hexagonal zinc selenide / GGA-PBEsol / K<sub>0</sub>: 66 GPa [experimental value: ZnSe (F-43m): bulk modulus 61.8 GPa]
Nb2BAs (P63/mmc) / GGA-PBEsol / K<sub>0</sub>: 205 GPa